Simulation summary

DFT-HSE06 gives scandium substituting for gallium complexed with the gallium vacancy (ScGa–VGa) in α-gallium nitride (charge -1, spin 1, about Cs symmetry, nucleus: Sc with 4 N at 1.97 to 2.16 Å, part of the defect, 4.56 Å from the atom with the most spin) (remark: transition-metal guests' couplings missed their lab check) a ⁴⁵Sc hyperfine tensor eigenvalue closest to zero of 0.60 MHz, a scandium-45 principal hyperfine parameter of second-largest magnitude of -0.95 MHz, a scandium-45 principal hyperfine parameter of greatest magnitude of -1.36 MHz and a ⁴⁵Sc hyperfine A_iso (core-polarization term) of -0.16 MHz.